DFT results

gas-phase dissociative ionization e⁻ + ZnEt(NHMe) → Zn(NHMe) + C2H5⁺ + 2 e⁻
functional: ωB97M-V//ωB97X-D3(BJ)
remark: not checked against measurements
thermodynamic threshold (T = 0 K): 10.98 eV

gas-phase ion-pair formation e⁻ + GaMe2(hfac) → GaMe2⁺ + hfac⁻ + e⁻, hfac: hexafluoroacetylacetonato
functional: ωB97M-V//ωB97X-D3(BJ)
remark: not checked against measurements
thermodynamic threshold (T = 0 K): 6.77 eV

dissociative electron attachment to gas-phase CClBrI2 yielding CClI2⁻ + Br
functional: PBE0-D3(BJ)//ωB97X-D3(BJ)
remark: not checked against measurements
thermodynamic threshold (T = 0 K): -0.08 eV

dissociative attachment process e + AsHF2 → H⁻ + AsF2 in the gas phase
functional: B2GP-PLYP-D3(BJ)//ωB97X-D3(BJ)
remark: not checked against measurements
thermodynamic threshold (T = 0 K): 2.25 eV